Calculated properties

Formula  Space group  Case  Method  Remark  Result
Al₃GaPt₄  P4/mmm, #123  -  DFT-HSE06  -  density of states N(E) averaged over approximately E_F ± 0.2 eV 0.275 states/eV per atom
Ga₄Na  I4/mmm, #139  -  DFT (LDA)  -  density of states N(E) averaged over approximately E_F ± 0.2 eV 0.205 states/eV per atom
B27 TiSi  -  +1% biaxial strain in the (001) plane  LAK  -  density of states N(E) averaged over approximately E_F ± 0.2 eV 0.270 states/eV per atom
Ag2Zn  I4/mmm  +1.2% biaxial strain in the (100) plane  WC  -  density of states N(E) averaged over approximately E_F ± 0.2 eV 0.284 states/eV per atom; average Fermi velocity 11.49 10⁵ m/s
InPd₃Mg₂  R-3m, #166  -  HSEsol  -  density of states N(E) averaged over approximately E_F ± 0.2 eV 0.298 states/eV per atom
TaS₄  P4/mcc, #124  -  DFT (LDA)  -  density of states N(E) averaged over approximately E_F ± 0.2 eV 0.238 states/eV per atom
GaCuBa  P-6m2, #187  -  DFT-PBEsol  -  density of states N(E) averaged over approximately E_F ± 0.2 eV 0.869 states/eV per atom; average Fermi velocity 3.825 10⁵ m/s; isotropically averaged Drude plasma energy 4.471 eV; free-carrier plasma energy in the ab plane 4.529 eV; intraband plasma frequency ω_p (E ∥ c) 4.355 eV; ρ × λ (directional average) 13.92 10⁻¹⁶ Ω m²
ScRhAu2  P4/mmm  -  DFT-HSE06  -  density of states N(E) averaged over approximately E_F ± 0.2 eV 0.142 states/eV per atom
Ti2WRh  P4/mmm  -  DFT-HSE06  -  density of states N(E) averaged over approximately E_F ± 0.2 eV 0.450 states/eV per atom; average Fermi velocity 4.977 10⁵ m/s; G_VRH 81.74 GPa; E_VRH 217.6 GPa; C11 304.0 GPa; C12 206.6 GPa
GaCuTi₄  I422, #97  -  DFT-HSE06  -  density of states N(E) averaged over approximately E_F ± 0.2 eV 0.905 states/eV per atom
Cu₂Ca₂NAs  P-6m2, #187  -  HISS  -  density of states N(E) averaged over approximately E_F ± 0.2 eV 0.019 states/eV per atom
NiV₅  P2/m, #10  +0.5% biaxial strain in the (001) plane  DFT-PBEsol  doubtful: it relaxed to a cell whose proportions differ from the given one's by over 8%  density of states N(E) averaged over approximately E_F ± 0.2 eV 1.222 states/eV per atom; strain energy per atom 0.571 meV atom⁻¹; mean in-plane stress (negative in compression) 1.329 GPa